First-principles data

In-Zn-O in the amorphous phase (In:Zn at. ratio 2:1), O atom (neighbours In at 2.07 Å (which has 5 O), In at 2.13 Å (5 O), In at 2.17 Å (5 O), In at 2.42 Å (6 O); 3.99 Å from the defect) at an O vacancy (charge +2; the missing O was bonded to 2 In and 1 Zn; nearest metals Zn at 1.5 Å, In at 2.1 Å, Zn at 2.7 Å, In at 2.9 Å and Zn at 3.1 Å) | r2SCAN (remark: such values missed their lab check; a learned potential made the glass) | NQCC C_Q for ¹⁷O: 2.83 MHz | quadrupolar asymmetry parameter η_Q: 0.52
Rh(CH₂CHCH₂)(CO)₂* → Rh(CO)₂* + CH₂CHCH₂* on C₂H₅-precovered (4.0 nm⁻²) Al/Rh-terminated RhAl(110), 1.01 nm² surface supercell | rev-vdW-DF2 (remark: this method missed its lab check on clean surfaces' barriers; DFT didn't follow the whole path) | E_TS − E(gas-phase reactant): -0.97 eV | transition-state energy relative to that on the clean surface, both referenced to the gas phase: 1.45 eV
α-quartz SiO2(0001) with 9.7 geminal silanols per nm², one impact of a neutral 25 eV Ar atom, incident along the normal, on a line that passes 1.53 Å from O at the top and 1.77 Å from H 0.1 Å below the top, slab at 0 K, depths below the host's highest atom, negative above it | r2SCAN molecular dynamics (remark: one trajectory, not a mean) | distance from the projectile to the nearest atom at 1.2 fs: 3.34 angstrom | distance from the projectile to the nearest atom at 7.1 fs: 2.78 angstrom | distance from the projectile to the nearest atom at 13 fs: 2.29 angstrom | distance from the projectile to the nearest atom at 19 fs: 1.97 angstrom | distance from the projectile to the nearest atom at 25.3 fs: 2.02 angstrom | distance from the projectile to the nearest atom at 32.4 fs: 1.75 angstrom
single Pd_Ni substitutional defect in the first atomic layer of ferromagnetic Ni(100) | rev-vdW-DF2 | height h of Pd above the top atoms of the bare surface: 0.25 angstrom | off-site displacement of Pd: 0.25 angstrom | nearest-neighbor Pd–Ni distance: 2.53 angstrom | Bader net atomic charge Q(Pd): -0.27 e | change in the slab's magnetic moment: -0.3 Bohr magnetons | maximal displacement magnitude among host atoms: 0.05 angstrom
the aqueous cleavage of the Si-O bond of SiH(CH3)2-OSiH3 (a cluster model of a silylated oxide or low-k film) by H3PO4, 3 further explicit waters, etchant at 1 mol/L, direct path with no adduct | LC-ωPBE-D3(BJ)/SMD//B3LYP-D4 (remark: this method missed its lab check) | largest free energy barrier at 25 °C measured from the reactants or any preceding minimum: 86.6 kJ/mol | per-bond log10 TST rate (rate in s⁻¹) for 1 M etchant at T = 25 °C: -2.4
reaction Zr(cyclo[C(CH3)CHCCHCH])* → Zr* + cyclo[C(CH3)CHCCHCH]* on Al-terminated D023-ZrAl3(110) | harmonic transition-state theory on rev-vdW-DF2 (remark: this method missed its lab check on barriers) | log10 of the rate constant of the forward reaction in s⁻¹ at 200 °C: -11.3 | log10 of the rate constant of the forward reaction in s⁻¹ at 300 °C: -7.0 | log10 of the rate constant of the forward reaction in s⁻¹ at 400 °C: -4.0 | log10(k_rev/s⁻¹) at 300 °C, per site at unit coverages: 6.6
borophosphosilicate glass (Si₂₈B₆P₄O₇₅, B:P:Si = 3:2:14), reaction Si-O + CH3OH → Si-OCH3 + H-O of one molecule with one Si-O bond, one typical bond, r = 1.61 Å, θ(Si–O–Si) = 137°, nearest neighbors of attacked Si: 4 O, of leaving O: 2 Si | r2SCAN on r2SCAN+rVV10 geometries (remark: the same calculation in r2SCAN+rVV10 missed its lab check on reaction energies; the glass is a bond-switching model) | energy change on reaction, starting from the free gas and the gas-free glass (negative when favoured): 0.87 eV
non-crystalline In–Ga–Zn oxide with [In]:[Ga]:[Zn] = 2:1:2, O atom (bonded to 1 In, 1 Ga and 2 Zn; 3.32 Å from the defect) at interstitial H (charge -1; as a hydroxyl; nearest metals Ga at 2.3 Å, Ga at 2.5 Å, Ga at 2.6 Å, Zn at 2.6 Å and In at 2.6 Å) | r2SCAN (remark: not checked against measurements; a learned potential made the glass; metals trap two of the electrons, and in HSE06 such forms are almost never as stable as charge +1; includes a lasting rearrangement of the glass; without the cell's charged background, about 0.2 eV higher per unit of positive charge; with the core hole its sign may differ) | initial-state O 1s core-level binding energy shift relative to the O average in the defect-free film: 0.53 eV | initial-state ΔBE(O 1s) vs. the same atom without the defect: -0.35 eV
clean Mo(110), band of the antisymmetric deformation of CH3 bonded to C (the higher in wavenumber of 2 such; 2 modes per cell) at the reacting site after the step ZnEt2 → ZnEt* + Et*, 1.1 nm² supercell | r2SCAN+rVV10 (remark: such values missed their lab check in r2SCAN+rVV10; the product may have lower forms) | mean harmonic wavenumber weighted by IR intensity: 1480 cm⁻¹ | harmonic wavenumber ν̃ of the deuterated analogue (D instead of H): 1063 cm⁻¹
SiHI2 adsorbed on Co/Si-terminated CoSi(100) precovered with 4.3 PF3 per nm², 1.17 nm² cell | rev-vdW-DF2 (remark: this method missed its lab check on clean surfaces) | ΔE_f (vs. HI(g), SiH₄(g), H₂(g)): -2.07 eV | adsorption energy difference from the bare surface (positive if weaker): 1.77 eV
N dangling bond (backed by two Si) near the interface of Si3N4 on GaN(1-100), 3.4 Å into the amorphous Si3N4 from interface 2, total charge 0, reaction: N• + H2 → N-H + H | HSE06 (remark: one path at one site in one model; the released atom ends up bonded, not free; more than one step, with one saddle converged; not checked against measurements) | TS energy referenced to the separated reactants, neutral dangling bond and gas-phase H₂: 0.66 eV
product complex of the gas-phase abstraction NbH3Cp2 + Cl → NbH2Cp2 + HCl, multiplicity: doublet | ωB97M-V//ωB97X-D3(BJ) (remark: not checked against measurements) | relative enthalpy ΔH at 298 K (isolated reactants taken as zero): -212.4 kJ/mol